Q: What does DFT-HSE06 give for tetragonal Zr4CoIrPt2Cu4Al4 in No. 121 (remark: doubtful: it includes the strain energy of another functional's geometry)?
A: The formation energy is -0.70 eV/atom.

Task: estimate the vdW-DF-cx result for monoclinic Cs3RbPd2Se4 in No. 8 (remark: doubtful: it includes the strain energy of another functional's geometry).
Answer: formation energy -0.92 eV/atom